{"compound": "Ge2TeSe6", "space_group": "C2/m", "system": "-0.8% biaxial strain in the (010) plane", "method": "r²SCAN+rVV10", "cell parameter a [angstrom]": 16.09, "lattice parameter b [angstrom]": 3.719, "c-axis length [angstrom]": 7.556, "crystallographic density D_x [g/cm^3]": 5.662, "mean nearest-neighbour (NN) spacing [angstrom]": 2.587, "shortest Te nearest-neighbour distance [angstrom]": 2.767}
{"compound": "RuAgF₆", "space_group": "R3̄, rhombohedral", "system": "+2.4% uniaxial strain along [0001]", "method": "PBEsol+DMFT", "largest persistent d-electron local moment in the paramagnet [Bohr magnetons]": 2.683, "largest instantaneous d-shell magnetic moment [Bohr magnetons]": 2.886}
{"compound": "PbTaNO₂", "space_group": "Imma, orthorhombic", "system": "on the lattice of BaTaNO2", "method": "DFT-HSE06", "remark": "doubtful", "electron effective mass [m_0]": 0.42}
{"compound": "Co₂Pt", "space_group": "Cmcm, orthorhombic", "system": "spins up-down-up-down", "method": "DFT (LDA)", "net spin moment [μ_B/atom]": 0.0}